Computed values

Formula  Symmetry  Functional  Plasma frequency [eV]  Rms Fermi velocity [×10⁵ m/s]  Resistivity times mean free path [×10⁻¹⁶ Ω m²]  Lowest plasma frequency [eV]  Highest plasma frequency [eV]  Resistivity times mean free path along best axis [×10⁻¹⁶ Ω m²]
Pd6In2Bi  P-62m, hexagonal  r²SCAN  4.92  6.71  14.7  4.88  5.00  13.1
Zr2TiNi4As4  Pm, monoclinic  r²SCAN  1.13  1.88  82.1  0.93  1.24  68.6
Y3CuZn  Cmcm, orthorhombic  r²SCAN  2.36  2.74  26.5  1.46  2.83  18.5
La2Zn  P4/mmm, tetragonal  r²SCAN  3.21  3.70  19.6  1.19  3.84  14.0